Simulation summary

| Crystal | Symmetry | Case | Theory | Remark | Result |
|---|---|---|---|---|---|
| CuCdAlTe3 | Cm, no. 8 | - | DFT-r2SCAN | - | calculated minimum direct energy gap 0.953 eV |
| MgAu14Al | P4/mmm, no. 123 | Mg_Au (q = 0) (site 4 of 5), 32-atom cell, from the pure elements | DFT-PBEsol | - | energy of formation -0.85 eV |
| ScZrSnC | P-3m1, no. 164 | V_C (q = 0) (next to 6 Zr), 32-atom cell, from the pure elements | r2SCAN+SOC | doubtful: it includes the strain energy of another functional's geometry | energy of formation 3.36 eV |
| YRu2Ga2C | P4/mmm, no. 123 | Ag_Ru, 1 in 8 | PET-OMat-S (machine-learned potential) | - | energy of substitution 2.52 eV |
| Pd5ZnP | P4/mmm | - | vdW-DF2 | - | density of electronic states g(E) within roughly 0.4 eV on either side of the Fermi level 0.461 states/eV per atom |
| Sr3CaIr2Au2In8 | Cm, no. 8 | - | DFT-HSE06 | - | formation enthalpy -0.54 eV per atom |
| Sn3AsTe2(001) | C2/m, no. 12 | 19.7 Å film | vdW-DF3-opt1 | - | density of electronic states g(E) within roughly 0.2 eV on either side of the Fermi level 0.440 states/eV per atom |
| Na2HgSnSe4(100) | I-4, no. 82 | 16.8 Å film | r2SCAN+D3(BJ) | - | VBM depth below vacuum 5.85 eV |
| Ba4SbBiO | I4mm | - | DFT-r2SCAN | - | volume 37.4 Å³/atom |
| Pd2P | P31m, no. 157 | V_Pd (q = 0) (4-fold site), 27-atom cell | DFT-PBEsol | - | density of electronic states g(E) within roughly 0.4 eV on either side of the Fermi level 0.523 states/eV per atom |
| HfTiGe2O8 | Imm2, no. 44 | - | BEEF-vdW | - | volume 10.8 Å³/atom |
| Zr5In3 | P63/mcm | neutral In vacancy, 32-atom cell | DFT-r2SCAN | - | density of electronic states g(E) within roughly 0.4 eV on either side of the Fermi level 0.962 states/eV per atom |
| WV3Se8 | Cm, no. 8 | - | rev-vdW-DF2 | - | magnetic moment 0.15 μ_B/atom |
| Hf2TaGe6(001) | C222, no. 21 | 6.9 Å film | DFT-HSE06 | doubtful: it includes the strain energy of another functional's geometry | surface energy γ 1.78 J/m^2 |
| Li2PbF6(11-20) | P-31m, no. 162 | 5.0 Å film | DFT (LDA) | - | electron affinity (EA) 6.19 eV |
| Y4O | Pm-3m, no. 221 | V_O (q = 0), 35-atom cell, Y-rich | PET-MAD-S 1.6 (machine-learned potential) | - | energy of formation 0.13 eV |